Formula  Space group  System  Theory  Result
tetragonal RbMgInF₄  I4mm  -  GGA-PBEsol  wavenumber of the lowest-lying optical phonon at the Brillouin zone centre (negative if imaginary) -50.08 1/cm; mean electronic dielectric constant ε_∞ 3.021; direction-averaged n(0) 1.738; refractive index difference n_e − n_o -0.120
cubic ScIrRhGa  F4̄3m  using the ScIrCoGa cell parameters  r²SCAN  wavenumber of the lowest-lying optical phonon at the Brillouin zone centre (negative if imaginary) 185.4 1/cm
PdAu2Zn2  R-3m  -  GGA-PBEsol  wavenumber of the lowest-lying optical phonon at the Brillouin zone centre (negative if imaginary) 96.83 1/cm
monoclinic ordered In₀.₅Ga₀.₅SbSeTe₂  Pm  -  rVV10  wavenumber of the lowest-lying optical phonon at the Brillouin zone centre (negative if imaginary) 22.79 1/cm
trigonal Cu₃AuInSn  P3m1  -  GGA-PBEsol  wavenumber of the lowest-lying optical phonon at the Brillouin zone centre (negative if imaginary) 27.08 1/cm
rhombohedral HfSn₂S₆  R3̄  -  MACE-MPA-0+D3(BJ) (machine-learned potential)  wavenumber of the lowest-lying optical phonon at the Brillouin zone centre (negative if imaginary) 61.24 1/cm
monoclinic CaSb₂S₃O  Cm  -  DFT-LDA  wavenumber of the lowest-lying optical phonon at the Brillouin zone centre (negative if imaginary) -55.88 1/cm
trigonal CV₂  P3̄m1  +2% [0001] uniaxial strain  HSE12  wavenumber of the lowest-lying optical phonon at the Brillouin zone centre (negative if imaginary) 174.4 1/cm
trigonal PtPd₂  P3̄m1  -  SevenNet-0 (machine-learned potential)  wavenumber of the lowest-lying optical phonon at the Brillouin zone centre (negative if imaginary) 58.09 1/cm
cubic TiNbVW  F4̄3m  P = 6 GPa  HSE  wavenumber of the lowest-lying optical phonon at the Brillouin zone centre (negative if imaginary) 157.1 1/cm
orthorhombic Tl₂SCl₆  Immm  using the K₂SCl₆ cell parameters  HISS  wavenumber of the lowest-lying optical phonon at the Brillouin zone centre (negative if imaginary) 29.66 1/cm
orthorhombic WCo  Pmma  -  r²SCAN  wavenumber of the lowest-lying optical phonon at the Brillouin zone centre (negative if imaginary) 64.27 1/cm